With PET-OMAD-S (machine-learned potential), we obtain for a neutral silicon-site vacancy in ScZrSi in No. 129 (24-site supercell, all Δμ = 0 relative to the elemental phases) a formation energy E_f of 3.2 eV. Calculations on a neutral aluminum-on-indium antisite defect in La₆In₂Al in No. 157 (27-site supercell, all Δμ = 0 relative to the elemental phases) with PET-OMAD-S (machine-learned potential) (remark: doubtful: it relaxed to a cell whose proportions differ from the given one's by over 8%) yield a formation energy E_f of 0.4 eV.